rev-vdW-DF2 gives the band of the N-H stretch of hydrogen-bonded NH2 bonded to Si (the higher in wavenumber of 2 such; one mode per cell) at the reacting site after the step N-Hf(NH2)(NMe2)2* + NH3 → N-Hf(NH2)2(NMe2)* + HNMe2 (earlier: Hf(NMe2)4 binds at N-H and loses NMe2 as HNMe2, then NH3 replaces the grafted group's NMe2 with NH2, releasing HNMe2) on β-Si3N4(0001) surface terminated with 6.0 NH2 and 6.0 NH per nm² (1.5 nm² cell) (remark: not checked against measurements; the product may have lower forms) an infrared band strength per cell for out-of-plane polarisation of 14 km/mol.